Calculated properties

| Crystal | Functional | Remark | Result |
|---|---|---|---|
| P-4m2 InGaSb2(100) [zincblende (110)] on I-42d ZnSnSb2(110) | r2SCAN+rVV10 with HSE06 band edges | not checked against measurements | valence offset (film less substrate) 0.02 eV; conduction offset (film less substrate) -0.23 eV |
| hexagonal LiO(0001)/hexagonal WS2(0001) junction | r2SCAN+rVV10 with HSE06 band edges | - | valence offset (film less substrate) 0.18 eV; conduction offset (film less substrate) 3.04 eV |
| cubic LiBr(100)/tetragonal Rb2CaH4(001) junction | r2SCAN+rVV10 with HSE06 band edges | - | valence offset (film less substrate) -0.60 eV; conduction offset (film less substrate) 1.11 eV |
| hexagonal Si3N4(10-10)/rutile CoF2(100) junction | r2SCAN+rVV10 with HSE06 band edges | - | valence offset (film less substrate) -0.11 eV; conduction offset (film less substrate) 0.72 eV |
| orthorhombic SrZnO2(001)/perovskite SrBiO3(011) junction | r2SCAN+rVV10 with HSE06 band edges | - | valence offset (film less substrate) -1.43 eV; conduction offset (film less substrate) 1.34 eV |
| P4/nmm SrTiN2(001) on P-4m2 InGaP2(100) [zincblende (110)] | r2SCAN+rVV10 with HSE06 band edges | - | valence offset (film less substrate) -0.09 eV; conduction offset (film less substrate) 0.04 eV |
| hexagonal MoSe2(0001)/monoclinic AlNbO4(001) junction | r2SCAN+rVV10 with HSE06 band edges | - | valence offset (film less substrate) 3.02 eV; conduction offset (film less substrate) -0.70 eV |
| triclinic CaGe2O5(010)/tetragonal BiOBr(001) junction | r2SCAN+rVV10 with HSE06 band edges | - | valence offset (film less substrate) -1.56 eV |
| Pbca PdSe2(001) on Pbam PbZrO3(001) | r2SCAN+rVV10 with HSE06 band edges | - | valence offset (film less substrate) 0.58 eV |
| I-42d CuGaSe2(110) on F-43m CuCl(110) | r2SCAN+rVV10 with HSE06 band edges | this method missed its lab check | valence offset (film less substrate) 0.47 eV; conduction offset (film less substrate) -0.53 eV |
| cubic MgS(100)/tetragonal Cu2ZnSnSe4(001) junction | r2SCAN+rVV10 with HSE06 band edges | - | valence offset (film less substrate) -0.71 eV; conduction offset (film less substrate) 2.37 eV |
| tetragonal InGaAs2(001) [zincblende (100)]/cubic ZnSe(100) junction, fit 2 | r2SCAN+rVV10 with dielectric-dependent hybrid r2SCAN band edges | not checked against measurements | valence offset (film less substrate) 0.84 eV; conduction offset (film less substrate) -1.32 eV |
| cubic CdS(100)/tetragonal CdSnAs2(100) junction, fit 3 | r2SCAN+rVV10 | not checked against measurements | valence offset (film less substrate) -1.44 eV; conduction offset (film less substrate) 0.07 eV |
| hexagonal WSe2(0001)/monoclinic BiO2(100) junction | r2SCAN+rVV10 with HSE06 band edges | - | valence offset (film less substrate) 1.14 eV; conduction offset (film less substrate) 0.25 eV |
| I-42d ZnGeAs2(100) on I-42d ZnGeP2(100), fit 3 | r2SCAN+rVV10 with dielectric-dependent hybrid r2SCAN band edges | not checked against measurements | valence offset (film less substrate) 0.45 eV; conduction offset (film less substrate) -0.45 eV |
| α-BiTaO4(010)/tetragonal SnO2(101) junction | r2SCAN+rVV10 with HSE06 band edges | - | valence offset (film less substrate) 0.35 eV; conduction offset (film less substrate) 1.71 eV |
| Cmc21 BaMgF4(010) on P4/nmm BaHfN2(001) | r2SCAN+rVV10 with HSE06 band edges | - | valence offset (film less substrate) -6.29 eV; conduction offset (film less substrate) 1.03 eV |
| Fm-3m Mg2Sn(111) on P63mc CdSe(10-10) | r2SCAN+rVV10 with HSE06 band edges | - | valence offset (film less substrate) 1.53 eV; conduction offset (film less substrate) 0.11 eV |
| hexagonal CdS(11-20)/orthorhombic Y3TaO7(110) junction | r2SCAN+rVV10 with HSE06 band edges | - | valence offset (film less substrate) 1.12 eV; conduction offset (film less substrate) -1.76 eV |
| rhombohedral SrCN2(01-12)/rhombohedral LaAlO3(10-14) junction | r2SCAN+rVV10 with HSE06 band edges | - | valence offset (film less substrate) 0.28 eV; conduction offset (film less substrate) -0.56 eV |
| orthorhombic BiF3(010)/cubic SiC2N4(100) junction | r2SCAN+rVV10 with HSE06 band edges | - | valence offset (film less substrate) -2.12 eV |
| cubic RuGe(110)/half-Heusler LiZnN(110) junction | r2SCAN+rVV10 with HSE06 band edges | - | valence offset (film less substrate) 0.90 eV; conduction offset (film less substrate) -0.45 eV |
| I-42d MgGeP2(101) on I-42d CuGaSe2(101), fit 2 | r2SCAN+rVV10 with dielectric-dependent hybrid r2SCAN band edges | this method missed its lab check | valence offset (film less substrate) -0.40 eV; conduction offset (film less substrate) 0.55 eV |
| chalcopyrite AgInTe2(110)/cubic ZnS(110) junction | r2SCAN+rVV10 with HSE06 band edges | - | valence offset (film less substrate) 1.25 eV; conduction offset (film less substrate) -1.36 eV |